At the DFT-r2SCAN level, Ga7NP6 (space group I-4m2) shows a crystal density of 4.347 g cm⁻³, a mean nearest-neighbor separation of 2.289 Å, a lattice parameter a of 3.772 Å, a c of 36.94 Å and a ⟨d⟩ from the Ga site to its 4 NNs of 2.305 Å.